Calculated properties

Crystal, Space group, Case, Theory, Calculated band gap [eV]
Mg6SeTe5, Cmmm, +1.6% biaxial strain in the (001) plane, HSE06@PBE, 1.12